Calculated properties

With r2SCAN+rVV10, we obtain for a surface Rh atom (bonded to 9 Rh, and to Cl of the adsorbate; level with the adsorbate-free surface's top heavy atom; one of 5 alike) beside the adsorbed product of the step MoOCl4 → MoOCl3* + Cl* on bare Rh(111) (coverage 1.01 per nm²) (remark: the product may have lower forms) a min. Rh-Rh bond distance of 2.62 Å, a maximum Rh–Rh bond length of 2.76 Å and a Rh–Cl bond length to the adsorbate of 2.45 Å.

Calculations on magnesium impurity atoms dissolved in MoSi2 in I4/mmm (chemical potentials bounded by the elemental phases or spontaneous vacancy formation, competing compounds not considered) with RPBE on r2SCAN geometries (remark: not checked against measurements; may not be converged with the cell's size; this route is in doubt) yield a Mo-rich equilibrium activation enthalpy of interstitial diffusion, with its most stable site as the zero of energy of 6.96 eV and a Si-rich equilibrium activation enthalpy of interstitial diffusion, with its most stable site as the zero of energy of 6.27 eV.

Calculations on a Ga atom (bonded to 4 O; 3.80 Å from the defect) at an O vacancy (charge 0; the missing O was bonded to 3 Ga; nearest metals Ga at 1.5 Å, Ga at 1.7 Å, Ga at 2.5 Å, Ga at 3.3 Å and Ga at 3.5 Å) in In-Ga-Zn oxide (amorphous, 1:4:1 metal atomic ratio) with r2SCAN meta-GGA (remark: such values missed their lab check; a learned potential made the glass) yield a ⁷¹Ga quadrupolar coupling constant C_Q of -13.8 MHz and a quadrupolar asymmetry parameter η_Q of 0.57.

Calculations on a complex of scandium incorporated on the silicon sublattice and beryllium incorporated on the silicon sublattice (Sc_Si–Be_Si) in 4H-SiC (energetically preferred configuration in each charge state) with HSE06 hybrid DFT (remark: not checked against measurements) yield a ΔV_rel (q = -1, E_F = E_V) of 3.6 Å³, a relaxation volume at charge -1, Fermi level at the bottom of the conduction band of 3.2 Å³, a biaxial strain coefficient of the formation energy ((001) plane, tensile strain positive) in charge state -1, Fermi energy at the valence-band maximum of 0 meV/%, a dE_f/dε for uniaxial stress ∥ [100] (ε > 0 in tension, q = -1, E_F = E_VBM, min. over orientations) of -141 meV/% and a strain coefficient of the formation energy (tension positive) for uniaxial loading along [100] with free lateral relaxation, most positive over orientations, charge -1, Fermi level at E_V of 179 meV/%.

With DFT (PBEsol), we obtain for an adsorbed Sb2 cluster on the basal plane of monolayer 1T-PtSe2 (minimum-energy configuration found, non-reacted with the surface) (remark: the same calculation in r2SCAN+rVV10 missed its lab check; the intact adatom is only metastable) a cluster binding energy per atom vs. separated adatoms on the surface (positive = bound) of 1.14 eV and an energy cost of splitting off one atom as an isolated adatom of 2.28 eV.

Calculations on the reaction Si-O + HCl → Si-Cl + H-O of one molecule with one Si-O bond in amorphous phase of HfSiO4 (at one typical 1.62 Å bond of the attacked SiO4 unit, leaving O shared by 2 Si with a bond angle of 138°, molecule adjacent prior to reaction) with r2SCAN+rVV10 (remark: a learned potential made the glass; other bonds change too) yield an internuclear distance r between the attacked silicon and the leaving oxygen of 1.66 Å, a Si(attacked)–Cl(molecule) distance of 3.43 Å, a separation between the incoming molecule's Cl and the transferred H of 1.34 Å and a separation between the departing oxygen and the hydrogen being transferred of 1.53 Å.

Calculations on an O atom (bonded to 2 In, 1 Ga and 1 Zn; 2.87 Å from the defect) at an O vacancy with one H 2.4 Å away (charge -1; as H on metal; the missing O was bonded to 3 In and 1 Ga; the metals nearest to the vacant site are Ga at 1.4 Å, In at 1.9 Å, In at 2.1 Å, In at 2.5 Å and Ga at 3.4 Å) in InGaZnO4 (amorphous) with r2SCAN meta-GGA (remark: such values missed their lab check; a learned potential made the glass; it may ionize in a larger cell; metals trap two of the electrons, and in HSE06 such forms are almost never as stable as charge +1; the sign means little, as η is near 1) yield a C_Q (e²qQ/h) of ¹⁷O of 2.10 MHz and a quadrupolar asymmetry parameter η_Q of 0.93.

Calculations on an O atom (bonded to 1 In and 3 Zn at 1.94 to 2.19 Å) in In-Ga-Zn oxide (amorphous, 2:1:3 metal atomic ratio) (defect-free, melt-quenched sample 3) with r2SCAN with semicore states (remark: such values missed their lab check; a learned potential made the glass) yield a C_Q (e²qQ/h) of ¹⁷O of 1.41 MHz.

Calculations on the gas-phase ion-pair formation e⁻ + TeMe(NHtBu) → Te(NHtBu)⁺ + CH3⁻ + e⁻ with B2GP-PLYP-D3(BJ)//ωB97X-D3(BJ) (remark: not checked against measurements; a ground state's spin is unsure) yield a thermodynamic energy threshold E_thr at 0 K of 9.54 eV.

Calculations on Hf migration by the vacancy mechanism in RuTi in Pm-3m (starting from Hf on Ru's site and a vacancy of Ru, whose lowest pair has Hf moved to Ti's site) with PBEsol on r2SCAN geometries (remark: not checked against measurements; a structure wasn't relaxed in its final electronic state; may not be converged with the cell's size; the host rearranges differently round the pair and the lone vacancy) yield an impurity–vacancy binding energy (positive if attractive) of 0.73 eV.

Calculations on Bi at the coincidence-lattice interface between Cu(111) and Si-terminated 3C-SiC(111) (area per solute 0.72 nm², supercell with 13:9 surface cells, rotation angle 13.9°, in-plane strains in SiC of -1.4% and -1.4%) with r2SCAN meta-GGA (remark: not checked against measurements; an idealized interface, with no sites tried inside the SiC; the conductor would break within itself first; includes a transfer of charge that parted faces wouldn't have) yield a free-surface segregation energy of a solute from a substitutional site in bulk Cu to the SiC fracture surface (negative if bound) of -4.12 eV.

Calculations on gaseous CrO2Br (name: bromodioxochromium) with binary-encounter-Bethe (BEB) theory on G0W0 levels//ωB97X-D3(BJ) (remark: not checked against measurements) yield a total electron-impact ionization cross section at 12 eV of 0.0973 Å², a total electron-impact ionization cross section at 15 eV of 1.16 Å², a total electron-impact ionization cross section at 20 eV of 3.41 Å², a total electron-impact ionization cross section at 30 eV of 6.42 Å², a total electron-impact ionization cross section at 50 eV of 9.12 Å² and a total electron-impact ionization cross section at 70 eV of 9.89 Å².